First-principles data

- MgAu2SiS2Se2 (C2): DFT-PBEsol (remark: without LO-TO splitting) ω_max(Γ) 482 cm-1